Computed values

Task: estimate the r²SCAN result for ScMg5Pt6 in Cmmm.
Answer: interband imaginary permittivity ε″ at 3 eV 9.7 and interband imaginary permittivity ε″ at 5 eV 6.3